Q: What does r2SCAN+rVV10 give for initially bare Ni(111), after adsorbing 6.4 H per nm² (0.62 nm² cell) (remark: from a provisional projection)?
A: The mean ICOHP per H–Ni bond for H adsorbed in an fcc hollow and coordinated to 3 Ni is -1.50 eV and the mean H–Ni bond index ICOBI at the fcc adsorption site (added H coordinated by 3 Ni) is 0.21.